Calculated properties

With r2SCAN meta-GGA, we obtain for Ta2AuAl3 (space group P63/mmc) a V_zz at the Au nucleus of 5.82 ×10²¹ V/m² and an EFG asymmetry (Au) of 0.00.

With r²SCAN+rVV10, we obtain for BaPtAuBiSb (space group P21/m) a V_zz at the Au nucleus of -6.71 ×10²¹ V/m², an EFG asymmetry (Au) of 0.01, a magnitude of the Au quadrupole coupling constant of 88.7 MHz and a highest ν_NQR(Au) of 44.4 MHz.

Calculations on K4HgF6 (space group R-3c) with r2SCAN meta-GGA yield a V_zz at the Hg nucleus of -0.72 ×10²¹ V/m², an EFG asymmetry (Hg) of 0.00, a magnitude of the Hg quadrupole coupling constant of 6.78 MHz and a highest ν_NQR(Hg) of 3.39 MHz.

With r2SCAN meta-GGA, we obtain for Ni2Ir (space group C2/m) a V_zz at the Ir nucleus of -2.70 ×10²¹ V/m², an EFG asymmetry (Ir) of 0.47, a magnitude of the Ir quadrupole coupling constant of 53.3 MHz and a highest ν_NQR(Ir) of 27.6 MHz.

With r2SCAN meta-GGA, we obtain for Y3FeGa3Sn2 (space group P-62m) a V_zz at the Y nucleus of -2.21 ×10²¹ V/m², an EFG asymmetry (Y) of 0.68, a V_zz at the Fe nucleus of -2.68 ×10²¹ V/m², an EFG asymmetry (Fe) of 0.68, a V_zz at the Ga nucleus of -8.97 ×10²¹ V/m² and an EFG asymmetry (Ga) of 0.14.

With r2SCAN meta-GGA, we obtain for V4Pt5Au (space group P4/mmm) a V_zz at the Au nucleus of 9.85 ×10²¹ V/m², an EFG asymmetry (Au) of 0.00, a magnitude of the Au quadrupole coupling constant of 130 MHz and a highest ν_NQR(Au) of 65.2 MHz.

Calculations on Y6NiPt (space group Pmc21) with r2SCAN meta-GGA yield a V_zz at the Pt nucleus of 35.5 ×10²¹ V/m² and an EFG asymmetry (Pt) of 0.52.

Calculations on FeCr2IrO8 (space group Cmmm) with r²SCAN+U yield a V_zz at the Ir nucleus of -18.8 ×10²¹ V/m², an EFG asymmetry (Ir) of 0.75, a magnitude of the Ir quadrupole coupling constant of 370 MHz and a highest ν_NQR(Ir) of 202 MHz.